DFT results

We ran HSE12 on a neutral Sc vacancy defect in a sheet of ScSeCl (supercell size: 36 atoms) (remark: doubtful) and found that its computed largest Eg near the Fermi energy is 1.280 eV.